We ran DFT-PBEsol on the (100) face of SrTeF₆ in C2/m, No. 12 (13.4 Å thick film) and found that its mean distance to the nearest neighbour is 2.101 Å, its distance between the film's outermost nuclei is 12.69 Å and its shortest distance between two atoms is 1.906 Å.
When the (100) face of CdGeO₃ perovskite in Pnma, No. 62 (10.6 Å thick film) is calculated with DFT-HSE06, the mean distance to the nearest neighbour is 1.908 Å, the distance between the film's outermost nuclei is 10.30 Å and the shortest distance between two atoms is 1.777 Å.
When the (110) face of PtYbSb in F4̄3m, No. 216 (6.9 Å thick film) is calculated with DFT-r2SCAN, the mean distance to the nearest neighbour is 2.742 Å, the distance between the film's outermost nuclei is 4.833 Å and the shortest distance between two atoms is 2.684 Å.
We ran DFT-HSE06 on the (110) face of TaTlF₆ in Fm3̄m, No. 225 (10.0 Å thick film) and found that its mean distance to the nearest neighbour is 2.011 Å, its distance between the film's outermost nuclei is 9.220 Å and its shortest distance between two atoms is 1.873 Å.
We ran DFT-r2SCAN on the (112̄0) face of InTi₂ in P6₃/mmc, No. 194 (4.7 Å thick film) and found that its mean distance to the nearest neighbour is 2.809 Å, its distance between the film's outermost nuclei is 2.737 Å and its shortest distance between two atoms is 2.783 Å.
We ran DFT-PBEsol on a (110) thin film of Al₃AuRu₂ (approximately 11 Å thick, indexed in the ordered unit cell, with Mg on the outermost Al sites) and found that its mean distance to the nearest neighbour is 2.571 Å, its height between the outermost atoms is 9.676 Å and its distance from a replaced site to the nearest atom of the rest of the film is 2.607 Å.
We ran DFT-r2SCAN on the (110) face of InRhZrMg in F4̄3m, No. 216 (9.3 Å thick film) and found that its mean distance to the nearest neighbour is 2.658 Å, its distance between the film's outermost nuclei is 9.025 Å and its shortest distance between two atoms is 2.542 Å.
When the (001) face of Nb in Cccm, No. 66 (21.6 Å thick film) is calculated with DFT-r2SCAN, the mean distance to the nearest neighbour is 2.776 Å, the distance between the film's outermost nuclei is 19.06 Å and the shortest distance between two atoms is 2.711 Å.
We ran r2SCAN+D3(BJ) on an atomically thin sheet of SnGeSSe₃ in Cm, No. 8 (1 ML) and found that its mean distance to the nearest neighbour is 2.540 Å, its height between the outermost atoms is 3.215 Å, its lattice constant a is 3.678 Å and its lattice constant b is 12.66 Å.
When the (100) face of Hg₄CdTe₅ in Imm2, No. 44 (9.2 Å thick film) is calculated with DFT-r2SCAN, the mean distance to the nearest neighbour is 2.772 Å, the distance between the film's outermost nuclei is 7.553 Å and the shortest distance between two atoms is 2.760 Å.
When the (100) face of Mo₃Ti₄ in C2/m, No. 12 (9.5 Å thick film) is calculated with DFT-r2SCAN, the mean distance to the nearest neighbour is 2.622 Å, the distance between the film's outermost nuclei is 8.564 Å and the shortest distance between two atoms is 2.519 Å.
We ran DFT-PBEsol on the (110) face of Co₂RhFe₃ in P4/mmm, No. 123 (6.0 Å thick film) and found that its mean distance to the nearest neighbour is 2.411 Å, its distance between the film's outermost nuclei is 4.087 Å and its shortest distance between two atoms is 2.342 Å.